First-principles data

[derived from Eliashberg theory (on r2SCAN's linear response, with PBEsol's spin-orbit correction)] Sc3Te2Se (I4/mmm), spin-orbit: if heavy: thermodynamic critical field at 0 K = 39 mT